crystal  system  functional  remark  stable charge state q for EF anywhere in the Si0.75Ge0.25 band gap [e]
Si dangling bond (backed by three O) with added Cl near the interface of SiO2 on Si0.75Ge0.25(001) strained to Si  in the amorphous SiO2, 3.6 Å away from interface 2  r2SCAN  one site in one model; shallow levels aren't counted; a lower structure may be missing  0.00